r²SCAN+rVV10 gives the reaction N-H* + MoO2Cl2 → N-MoO2Cl* + HCl at a full inhibitor layer of 1,2,4-triazole (bound by triazole + NH2* → C2H2N3* + NH3; 3.4 per nm²), less one molecule per cell, on a-Si₃N₄ with an areal density of 4.3 per nm² for NH₂ and 4.3 per nm² for NH (1.16 nm² cell) (remark: one patch of a glass that a learned potential made; the slab has a lower form) a length of the reacting Mo–N bond in the transition-state structure of 1.83 Å, a length of the reacting N–H bond in the transition-state structure of 1.38 Å, a length of the reacting Mo–Cl bond in the transition-state structure of 3.48 Å and a length of the reacting H–Cl bond in the transition-state structure of 1.48 Å.